Simulation summary

Calculations on a neutral Cu-on-Ni antisite defect (CuNi) (site 1 of 2) in CoNi$_{2}$Cu in I-4m2 (36-atom cell) with r²SCAN yield a mean density of states in a window of roughly ±0.4 eV centred on E$_{F}$ of 0.894 states/eV per atom, a spin polarization around the Fermi energy of -67.40 %, a net spin magnetisation per cell of 28.04 μ_B and a largest local spin magnetic moment μ$_{spin}$ of 2.038 μ_B. With v2-sregTM, we obtain for CaMgBi(100) in I4/mmm (6.8 Å film) a workfunction of 3.6 eV. With r²SCAN, we obtain for a neutral vacancy on the Mg sublattice (VMg) in MgIn$_{2}$HfO$_{6}$ in R3 (40-atom cell) a net spin magnetisation per cell of 2 μ_B and a largest local spin magnetic moment μ$_{spin}$ of 0.364 μ_B. With r²SCAN, we obtain for Ca$_{3}$MgS$_{2}$O$_{2}$ in Cmmm a V/N of 18 A^3/atom. Calculations on a neutral vacancy on the C sublattice (VC) (site 4 of 4) in Ti$_{3}$W$_{3}$Al$_{2}$C$_{4}$ in P3m1 (48-atom cell) with r²SCAN yield an average displacement of first-nearest-neighbor atoms away from the defect site of 0.061 Å and a maximum change in position of a host atom of 0.065 Å. Calculations on Hf$_{6}$Fe$_{5}$Ni in Immm with r²SCAN yield a mean density of states in a window of roughly ±0.4 eV centred on E$_{F}$ of 0.575 states/eV per atom. Calculations on a (100) film of KAuBr$_{3}$ (about 11 Å thick (on the ordered crystal's own axes), with Cl for the outermost Br) with HISS yield a calculated energy gap of 1.0 eV. Calculations on VCr(111) in Fd-3m (10.0 Å film) with r²SCAN yield a workfunction of 4.1 eV.